Calculated properties

According to r2SCAN+rVV10, the etch step (*O)2SiF2 + COF2(g) → (*O)SiF3 + *OCOF (COF2 breaking the Si-O back bond; once the site has reacted with 1 HF) on (101) face of low cristobalite (SiO$_2$) bearing 4.9 F atoms per nm² (1.63 nm² surface cell) has a length of the new Si-F bond in the product of 1.58 Å and a length of the new O-C bond in the product of 1.33 Å.

According to r2SCAN+rVV10, the etch step (*Ge)2(*GeF)SiF + HF(g) → (*Ge)(*GeF)SiF2 + *GeH (HF breaking the Si-Ge back bond; Ge in place of three of the site's Si neighbours) on Si(100)-(2×1), with one F on each dimer atom (1.18 nm² cell) has a length of the new Si-F bond in the product of 1.59 Å and a length of the new Ge-H bond in the product of 1.53 Å.